crystal	space group	expt.	functional	result
rock-salt MgS	-	bulk modulus = 78.9 GPa	revPBE	bulk modulus 65 GPa
GeTiO4	#164	-	rigid-ion Morse (force field)	volume 22 Å³/atom